Calculated properties

When Ag(001) on SrO(001) (rock salt structure) is calculated with r2SCAN+rVV10, the spacing is 2.75 Å.

We ran r2SCAN+rVV10 on Ni2In3(10-10)/Pd3Te2(010) and found that its shortest distance across is 2.52 Å and its contact potential is -0.421 eV.

When the Ba2ZnSb2(011)/Ca3BN3(100) heterojunction, coincidence cell 2 is calculated with r2SCAN+rVV10 with HSE06 band edges, the valence offset (film less substrate) is 0.431 eV and the conduction offset (film less substrate) is -0.245 eV.

When the CuInSe2(110)/GaAs(110) heterojunction is calculated with r2SCAN+rVV10 with HSE06 band edges, the valence offset (film less substrate) is -0.277 eV and the conduction offset (film less substrate) is -0.841 eV.

We ran r2SCAN on Ni2Si3Zr2 (Cmcm, No. 63) and found that its volume is 14.7 Å³/atom.

We ran HSE06 on ordered BeSnAs0.5P1.5 (C2, No. 5) and found that its calculated band gap is 1.48 eV.

When the SrBi2Ta2O9(100)/NaCl(100) heterojunction is calculated with r2SCAN+rVV10 with HSE06 band edges, the valence offset (film less substrate) is 0.354 eV and the conduction offset (film less substrate) is -2.60 eV.

We ran HSE06+SOC on the ZnxCd1−xSe (x = 0.1875)/Zn0.125Cd0.4375Mg0.4375Se interface on InP(001) and found that its electron barrier from the first layer into the second is 0.494 eV, its hole barrier from the first layer into the second is 0.343 eV, its calculated first layer's gap is 1.46 eV and its calculated second layer's gap is 2.29 eV.

When CaNi2P2 (I4/mmm) is calculated with r2SCAN, the formation energy is -0.93 eV/atom.

When the ThOS(001)/tetragonal BaTiO3(100) heterojunction is calculated with r2SCAN+rVV10 with HSE06 band edges, the valence offset (film less substrate) is -0.0755 eV and the conduction offset (film less substrate) is -1.51 eV.

When the MgB4(001)/As2S3(010) heterojunction is calculated with r2SCAN+rVV10 with HSE06 band edges, the valence offset (film less substrate) is 1.69 eV and the conduction offset (film less substrate) is -0.338 eV.

When I4/mmm BaO2(001) on P63mc ZnO(11-20) is calculated with r2SCAN+rVV10 with HSE06 band edges, the valence offset (film less substrate) is -0.185 eV and the conduction offset (film less substrate) is 1.15 eV.